## amorphous SiO2 with 4.1 OH per nm², C atom (in a molecule with no bond to the surface; bonded to 3 H and C; 0.5 Å below the adsorbate-free surface's top heavy atom) of intact adsorbed GaEt3, coverage 0.69 per nm²
HSE06 ΔSCF on r2SCAN+rVV10 geometries results
remark: not checked against measurements; one small patch, and a learned potential made the glass; the surface is metastable, as it has a lower form
C 1s XPS chemical shift vs. C bonded to 3 H and one C in gaseous TEGa: -0.45 eV